Computed values

H2SO4 (space group C2/c) by DFT-r2SCAN -> calculated energy band gap 7.04 eV
Lu2TeO6 (space group P321) by DD-r2SCANH with spin-orbit coupling -> calculated energy band gap 6.42 eV